Calculated properties

Within PBEsol+DMFT, tetragonal WNi3 (I4/mmm) is found to have a largest long-lived d-shell local moment in the paramagnetic state of 0.056 μB, a maximum short-time (τ = 0) d-shell moment of 1.052 μB and a m*/m_band of 1.172. Within PBEsol+DMFT, a substitutional Mg impurity at the Ru site in orthorhombic RuAl6 (Cmcm) (1 in 4) is found to have a largest long-lived d-shell local moment in the paramagnetic state of 0.063 μB and a maximum short-time (τ = 0) d-shell moment of 1.366 μB. Within PBEsol+DMFT, the (11-20) facet of rhombohedral FeCu2Al4 (R-3m) (10.2 Å film) is found to have a largest long-lived d-shell local moment in the paramagnetic state of 0.987 μB, a maximum short-time (τ = 0) d-shell moment of 1.944 μB and a m*/m_band of 1.629. MnGa3 (P42/mnm) was studied in PBEsol+DMFT, where its largest long-lived d-shell local moment in the paramagnetic state equals 0.820 μB, its maximum short-time (τ = 0) d-shell moment equals 2.051 μB and its m*/m_band equals 1.858.